{"formula": "a single Cu adatom on Cu(111) with Sn in a quarter of its top layer", "xc": "transition-state theory on PBEsol with r2SCAN+rVV10's prefactor", "remark": "not checked against measurements; the added element's arrangement is assumed", "rate per path of hopping in the easiest direction (25 °C) [s⁻¹]": 180000, "rate per path of hopping in the easiest direction (100 °C) [s⁻¹]": 5.1e+06, "rate per path of hopping in the easiest direction (250 °C) [s⁻¹]": 2.2e+08, "rate per path of hopping in the easiest direction (400 °C) [s⁻¹]": 1.8e+09}